Calculated properties

Calculations on missing oxygen atom in amorphous In-Al-Zn oxide with In, Al and Zn in the atomic ratio 3:1:2 (O site with 2 In + 2 Zn neighbours, averaged over 3 sites) with HSE (remark: a learned potential made the glass; not checked against measurements) yield a lowest single-hop barrier (charge +2, the vacancy moves) of 0.59 eV.